Compound, Symmetry, Theory, Polycrystalline P-wave velocity [km/s], Transverse elastic wave velocity in the polycrystal [km/s], Elastic-constant Debye temperature T_D [K]
CrV3Nb2, "Cmmm, #65", PBEsol, 5.648, 2.157, 300.6
TiNa2TeO6, "Fm-3m, #225", MACE-MPA-0 (machine-learned potential), 8.005, 4.724, 684.7
Rb2SiGeH6, "Pm, #6", PBEsol, 2.961, 1.682, 215.6
MgSnF6 (magnesium hexafluorostannate), "Fm-3m, #225", PET-MAD-S 1.6+D3(BJ) (machine-learned potential), 6.248, 3.417, 457.9